Formula, Case, Theory, Result
first intermediate on the Si–N cleavage pathway for HF2⁻ attack on the SiN_x model cluster Si(NH2)2(OH)-NHSiH3 in water, "3 further explicit waters, etchant at 1 mol/L, associative path; at this point: adduct", ωB97M-V/SMD//B3LYP-D4, Wiberg bond order between the central Si and the leaving N 0.75; partial charge on the central Si from IAO population analysis 1.81 e; leaving N atom charge (IAO) -1.19 e; Wiberg bond order (WBO) of the new silicon–fluorine bond 0.47
first transition state in the aqueous cleavage of the Si-N bond of Si(NH2)2-NH in the ring Si(NH2)2NH(SiH2NH) (a cluster model of silicon nitride) by HF2⁻, "3 further explicit waters, etchant at 1 mol/L, associative path; at this point: Si-F forms", ωB97M-V/SMD//B3LYP-D4, Wiberg bond order between the central Si and the leaving N 0.74; partial charge on the central Si from IAO population analysis 1.74 e; leaving N atom charge (IAO) -1.19 e; Wiberg index for the partially formed Si-F bond 0.12
third transition state in the aqueous cleavage of the Si-N bond of Si(NH2)2F-N(SiH3)2 (a cluster model of silicon nitride) by water, "3 further explicit waters, in pure water, associative path; at this point: H transfer", ωB97M-V/SMD//B3LYP-D4, Wiberg bond order between the central Si and the leaving N 0.67; partial charge on the central Si from IAO population analysis 1.83 e; leaving N atom charge (IAO) -1.34 e
second intermediate in the aqueous cleavage of the Si-N bond of Si(OH)3-NH2 (a cluster model of silicon nitride) by NH2OH (by its O), "3 further explicit waters, etchant at 1 mol/L, associative path; at this point: adduct", ωB97M-V/SMD//B3LYP-D4, Wiberg bond order between the central Si and the leaving N 0.41; partial charge on the central Si from IAO population analysis 1.85 e; leaving N atom charge (IAO) -0.76 e
second transition state in the aqueous cleavage of the Si-N bond of Si(NHSiH3)2(NH2)-NH2 (a cluster model of silicon nitride) by water (helped by H2PO4⁻), "3 further explicit waters, etchant at 1 mol/L, associative path; at this point: H transfer", ωB97M-V/SMD//B3LYP-D4, Wiberg bond order between the central Si and the leaving N 0.37; partial charge on the central Si from IAO population analysis 1.72 e; leaving N atom charge (IAO) -0.76 e
sixth transition state in the aqueous cleavage of the Si-N bond of Si(NH2)3-NHSiH3 (a cluster model of silicon nitride) by H2SO4, "3 further explicit waters, etchant at 1 mol/L, its parts already together, associative path; at this point: H transfer", ωB97M-V/SMD//B3LYP-D4, Wiberg bond order between the central Si and the leaving N 0.47; partial charge on the central Si from IAO population analysis 1.71 e; leaving N atom charge (IAO) -0.93 e
third transition state in the aqueous cleavage of the Si-N bond of Si(NH2)2-NH in the ring Si(NH2)2NH(SiH2NH)2 (a cluster model of silicon nitride) by H3PO4, "3 further explicit waters, etchant at 1 mol/L, associative path; at this point: Si-N breaks", ωB97M-V/SMD//B3LYP-D4, Wiberg bond order between the central Si and the leaving N 0.17; partial charge on the central Si from IAO population analysis 1.78 e; leaving N atom charge (IAO) -0.98 e
the first transition state in the aqueous cleavage of the Si-N bond of Si(OH)3-NHSiH3 (a cluster model of silicon nitride) by acetic acid, "3 further explicit waters, etchant at 1 mol/L, associative path; at this point: Si-O forms", ωB97M-V/SMD//B3LYP-D4, Wiberg bond order between the central Si and the leaving N 0.57; partial charge on the central Si from IAO population analysis 1.89 e; leaving N atom charge (IAO) -0.96 e; Wiberg index for the partially formed Si-O bond 0.06
sixth transition state in the aqueous cleavage of the Si-N bond of Si(NH2)2F-N(SiH3)2 (a cluster model of silicon nitride) by H3PO4, "3 further explicit waters, etchant at 1 mol/L, associative path; at this point: Si-N breaks", ωB97M-V/SMD//B3LYP-D4, Wiberg bond order between the central Si and the leaving N 0.12; partial charge on the central Si from IAO population analysis 1.87 e; leaving N atom charge (IAO) -1.16 e
fourth transition state in the aqueous cleavage of the Si-N bond of Si(NH2)3-N(SiH3)2 (a cluster model of silicon nitride) by acid hydrolysis with H3O⁺, "3 further explicit waters, etchant at 1 mol/L, associative path; at this point: H transfer", ωB97M-V/SMD//B3LYP-D4, Wiberg bond order between the central Si and the leaving N 0.49; partial charge on the central Si from IAO population analysis 1.72 e; leaving N atom charge (IAO) -1.15 e
first intermediate in the aqueous cleavage of the Si-N bond of Si(OH)3-NH2 (a cluster model of silicon nitride) by NH2OH (by its O), "3 further explicit waters, etchant at 1 mol/L, associative path; at this point: adduct", ωB97M-V/SMD//B3LYP-D4, Wiberg bond order between the central Si and the leaving N 0.41; partial charge on the central Si from IAO population analysis 1.81 e; leaving N atom charge (IAO) -0.76 e
first TS along the Si-N cleavage path for attack of HF on the silicon nitride model cluster Si(NH2)2F-NHSiH3 (solvent: water), "4 further explicit waters, etchant at 1 mol/L, associative path; at this point: Si-F forms", ωB97M-V/SMD//B3LYP-D4, Wiberg bond order between the central Si and the leaving N 0.83; partial charge on the central Si from IAO population analysis 1.89 e; leaving N atom charge (IAO) -1.20 e; Wiberg index for the partially formed Si-F bond 0.07
the second transition state in the aqueous cleavage of the Si-N bond of SiH(NH2)2-NHSiH3 (a cluster model of hydrogen-rich nitride or polysilazane) by water, "3 further explicit waters, in pure water, associative path; at this point: H transfer", ωB97M-V/SMD//B3LYP-D4, Wiberg bond order between the central Si and the leaving N 0.51; partial charge on the central Si from IAO population analysis 1.52 e; leaving N atom charge (IAO) -1.03 e
the third transition state in the aqueous cleavage of the Si-N bond of SiF3-NHSiH3 (a cluster model of silicon nitride) by water (helped by F⁻), "3 further explicit waters, etchant at 1 mol/L, associative path; at this point: 2 H transfers", ωB97M-V/SMD//B3LYP-D4, Wiberg bond order between the central Si and the leaving N 0.52; partial charge on the central Si from IAO population analysis 1.95 e; leaving N atom charge (IAO) -1.07 e
fifth transition state in the aqueous cleavage of the Si-N bond of Si(NH2)2F-NHSiH3 (a cluster model of silicon nitride) by F⁻, "2 further explicit waters, etchant at 1 mol/L, associative path; at this point: Si-N breaks and H transfer", ωB97M-V/SMD//B3LYP-D4, Wiberg bond order between the central Si and the leaving N 0.32; partial charge on the central Si from IAO population analysis 1.81 e; leaving N atom charge (IAO) -0.95 e
Si(OH)3-N(CH3)2 cluster model of SiCN at the second transition state of silicon–nitrogen bond scission by HF2⁻ in aqueous medium, "3 further explicit waters, etchant at 1 mol/L, associative path; at this point: Si-N breaks and H transfer", ωB97M-V/SMD//B3LYP-D4, Wiberg bond order between the central Si and the leaving N 0.09; partial charge on the central Si from IAO population analysis 1.96 e; leaving N atom charge (IAO) -0.52 e
second intermediate in the aqueous cleavage of the Si-N bond of Si(NH2)2-NH in the ring Si(NH2)2NH(SiH2NH)3 (a cluster model of silicon nitride) by HF, "3 further explicit waters, etchant at 1 mol/L, associative path; at this point: adduct", ωB97M-V/SMD//B3LYP-D4, Wiberg bond order between the central Si and the leaving N 0.52; partial charge on the central Si from IAO population analysis 1.76 e; leaving N atom charge (IAO) -0.97 e; Wiberg bond order (WBO) of the new silicon–fluorine bond 0.44
the first intermediate in the aqueous cleavage of the Si-N bond of SiF3-N(SiH3)2 (a cluster model of silicon nitride) by H2SO4, "3 further explicit waters, etchant at 1 mol/L, its parts already together, associative path; at this point: adduct", ωB97M-V/SMD//B3LYP-D4, Wiberg bond order between the central Si and the leaving N 0.76; partial charge on the central Si from IAO population analysis 1.98 e; leaving N atom charge (IAO) -1.34 e; Wiberg bond order (WBO) of the new silicon–oxygen bond 0.54
second intermediate in the aqueous cleavage of the Si-N bond of SiF3-NHSiH3 (a cluster model of silicon nitride) by F⁻, "3 further explicit waters, etchant at 1 mol/L, associative path; at this point: adduct", ωB97M-V/SMD//B3LYP-D4, Wiberg bond order between the central Si and the leaving N 0.65; partial charge on the central Si from IAO population analysis 1.94 e; leaving N atom charge (IAO) -1.21 e; Wiberg bond order (WBO) of the new silicon–oxygen bond 0.33
third intermediate in the aqueous cleavage of the Si-N bond of Si(NH2)3-NHSiH3 (a cluster model of silicon nitride) by water (helped by HF), "3 further explicit waters, etchant at 1 mol/L, associative path; at this point: adduct", ωB97M-V/SMD//B3LYP-D4, Wiberg bond order between the central Si and the leaving N 0.41; partial charge on the central Si from IAO population analysis 1.73 e; leaving N atom charge (IAO) -0.94 e; Wiberg bond order (WBO) of the new silicon–oxygen bond 0.71
silicon nitride cluster model Si(NH2)3-NHSi(OH)3 at the first transition state of its H3PO4-facilitated Si–N hydrolysis in water, "3 further explicit waters, etchant at 1 mol/L, associative path; at this point: Si-O forms", ωB97M-V/SMD//B3LYP-D4, Wiberg bond order between the central Si and the leaving N 0.79; partial charge on the central Si from IAO population analysis 1.74 e; leaving N atom charge (IAO) -1.21 e; Wiberg index for the partially formed Si-O bond 0.17
the second transition state in the aqueous cleavage of the Si-N bond of Si(NH2)2F-NHSiH3 (a cluster model of silicon nitride) by OH⁻, "no further explicit waters, etchant at 1 mol/L, associative path; at this point: Si-N breaks and H transfer", ωB97M-V/SMD//B3LYP-D4, Wiberg bond order between the central Si and the leaving N 0.15; partial charge on the central Si from IAO population analysis 1.86 e; leaving N atom charge (IAO) -1.25 e
Si(NH2)3-NHSi(CH3)3 cluster model of SiCN at the second transition state of silicon–nitrogen bond scission by OH⁻ in aqueous medium, "3 further explicit waters, etchant at 1 mol/L, associative path; at this point: H transfer", ωB97M-V/SMD//B3LYP-D4, Wiberg bond order between the central Si and the leaving N 0.48; partial charge on the central Si from IAO population analysis 1.69 e; leaving N atom charge (IAO) -1.04 e
third transition state in the aqueous cleavage of the Si-N bond of Si(NH2)3-N(CH3)SiH3 (a cluster model of SiCN) by acid hydrolysis with H3O⁺, "3 further explicit waters, etchant at 1 mol/L, associative path; at this point: 2 H transfers", ωB97M-V/SMD//B3LYP-D4, Wiberg bond order between the central Si and the leaving N 0.70; partial charge on the central Si from IAO population analysis 1.71 e; leaving N atom charge (IAO) -1.02 e